First-principles data

Calculations on RbYO2 (space group R-3m) with derived from the RPA on the volume (on PBEsol's orbitals) yield a density by the RPA of 5.07 g/cm³. Calculations on PbCdTeO6 (space group P312) with AFQMC on cohesion (with the RPA's size correction) yield a cohesive energy by AFQMC of 3.73 eV per atom and a share of the cohesive energy that comes from correlation of 61 %. Calculations on MnRuP (space group P4/nmm) with r2SCAN yield a net magnetic moment of 0.0 μB per atom. Calculations on Pt2Sn3Sb3 (space group R-3) with r2SCAN yield a top edge of the filled d states of -2.27 eV. With the learned potential PET-OMATPES, at its own relaxed structure and not DFT's, we obtain for Ce3Ni4Al8Ge14 (space group P-3m1) a volume in a learned potential, at its own relaxed structure of 19.30 Å³ per atom, a formation energy in a learned potential, at its own relaxed structures of -0.380 eV per atom and an energy above rivals in a learned potential, at its own relaxed structures of 74 meV per atom. Calculations on Br2·H2O (space group Cmcm) with r²SCAN+rVV10 yield a formation energy of -0.6 eV per atom. With r2SCAN, we obtain for BeVO2(AsO4) (space group P1) a volume of 13 Å³ per atom. Calculations on NbBeBO (space group Cm) with PBE yield a formation energy of -1.3 eV per atom. Calculations on Tl7CuF9 (space group C2/m) with r2SCAN yield a computed band gap of 1.3 eV. With r²SCAN+rVV10, we obtain for RbIn2Br6 (space group P-4) a density of 4.00 g/cm³, an energy above competing phases of 35 meV/atom and a cohesive energy of 2.86 eV/atom. With r2SCAN, we obtain for Ba2SrY4O9 (space group R32) a volume of 17 Å³ per atom. Calculations on CsFeO2 (space group I-42d) with PBE+U yield a computed least direct gap of 3.04 eV. With r2SCAN, we obtain for CsBrF2 (space group P4/mmm) a density of 3.91 g/cm³, an energy above competing phases of 19 meV/atom and a cohesive energy of 2.81 eV/atom. With r2SCAN, we obtain for NbNiSn (space group F-43m) a mismatch between the filled Ni d states and copper's of 0.28 eV. Calculations on Rb2Sr(TeO3)2 (space group R-3m) with r²SCAN+rVV10 yield a net magnetic moment of 0.0 μB per atom. With r2SCAN, we obtain for Rh3CuGa2 (space group P-3m1) a volume of 13 Å³ per atom.